HSE06 on r²SCAN geometries predicts that an O atom (bonded to 2 In and 2 Zn at 2.12 to 2.17 Å) in amorphous In-Ga-Zn-O (In:Ga:Zn = 1:1:2) (defect-free, quenched sample 2) (remark: such values missed their lab check; a learned potential made the glass) has a nuclear quadrupole coupling constant C_Q of ¹⁷O of 4.03 MHz.